Compound, Space group, Method, Phonon-limited resistivity at 300 K [μΩ cm]
intermetallic BaAgZn, "P-6m2, #187", r2SCAN meta-GGA, 24.2
B2 RuSc, "Pm-3m, #221", r2SCAN meta-GGA, 6.6